1. HfO2 (amorphous, 6.7 surface OH per nm²), C atom (bonded to 4 C) of intact adsorbed tBuCOOH, at a coverage of 0.84/nm²: r2SCAN+rVV10 (remark: one small patch, and a learned potential made the glass; at best metastable, as a reacted form is lower) shortest bond length C-C 1.52 Å, longest bond length C-C 1.54 Å, height above the adsorbate-free surface's top heavy atom 0.4 Å
2. a-Al2O3 with an OH site density of 7.2 sites/nm², reaction Ru(tmm)(CO)3 → Ru(tmm)(CO)2* + CO (Ru(tmm)(CO)3 = tricarbonyl(trimethylenemethane)ruthenium) at a full inhibitor layer of aniline (bound by aniline + OH* → C6H6N* + H2O; 4.5 per nm²), less one molecule per cell,, 1.11 nm² surface unit cell, gas-phase pressure of 10 Pa: transition-state theory on r2SCAN+rVV10 (remark: not checked against measurements; from a constrained structure, not a true saddle; one patch of a glass that a learned potential made; the slab has a lower form; with estimated vibrations) log10 of the prefactor of the reaction from the adsorbed state in s⁻¹ (250 °C) 13.4, log10 of the rate constant of the reaction from the adsorbed state in s⁻¹ (250 °C) -22.2
3. pair of neutral P and Ga atoms in vacuum, lowest unrestricted SCF solution located: scalar-relativistic LDA (remark: unlike r2SCAN's) net number of unpaired spins (1.8 Å apart) 0.00
4. amorphous indium-zinc oxide (1:1 In:Zn), O atom (bonded to 1 In and 3 Zn; 3.87 Å from the defect) at interstitial H (charge -1; as H on metal; nearest metals In at 1.8 Å, Zn at 1.9 Å, In at 2.5 Å, In at 2.8 Å and Zn at 2.8 Å): r²SCAN (remark: such values missed their lab check; a learned potential made the glass; usually not the lowest form at this charge) quadrupole coupling C_Q of ¹⁷O -1.40 MHz, field-gradient asymmetry η 0.55